{"compound": "amorphous SiO2 with 4.1 OH/nm²", "system": "reaction Ru(tmm)(CO)3 → Ru(tmm)(CO)2* + CO (Ru(tmm)(CO)3 = tricarbonyl(trimethylenemethane)ruthenium) at a full inhibitor layer of 1,3-dimethylimidazol-2-ylidene (bound by IMe + H* → C5H9N2*; 0.7 per nm²), A = 1.45 nm² per cell", "method": "ωB97M-V//r2SCAN+rVV10", "remark": "not checked against measurements; one patch of a glass that a learned potential made; the slab has a lower form", "reaction energy from the separated reactants to the adsorbed products [eV]": 0.09, "energy of the separated products relative to the separated reactants [eV]": 0.30}
{"compound": "amorphous InGaZnO4 generated with a cooling rate of 270 K/ps", "system": "O atom (bonded to 2 In and 2 Zn; 3.84 Å from the defect) at interstitial H (charge -1; as a hydroxyl; nearest metals Zn at 2.4 Å, Zn at 2.5 Å, Ga at 2.5 Å, Zn at 2.9 Å and Zn at 3.1 Å)", "method": "r2SCAN meta-GGA", "remark": "such values missed their lab check; a learned potential made the glass; metals trap two of the electrons, and in HSE06 such forms are almost never as stable as charge +1", "oxygen-17 quadrupolar coupling C_Q [MHz]": -3.50, "quadrupolar asymmetry": 0.82}